First-principles data

## monoclinic BaCF (C2/m)
r2SCAN+D3(BJ)-ATM results
heat of formation: -2.2 eV/atom

## orthorhombic Ca3PbSe4 (Pmmm)
DFT (r2SCAN) results
heat of formation: -1.9 eV/atom